Calculated properties

tetragonal HfRu$_4$Zn$_2$Ge (hafnium ruthenium zinc germanide) in P4/mmm; PBEsol; volume 14.0 Å³/atom